Computed values

compound & space group & case & method & strain energy [meV/atom] & uniaxial stress (+ tensile, − compressive) [GPa] \\
\hline
wurtzite CdS & #186 & +1% uniaxial strain parallel to [1$\bar{1}$00] & Stillinger-Weber (force field) & 0.805 & 1.038 \\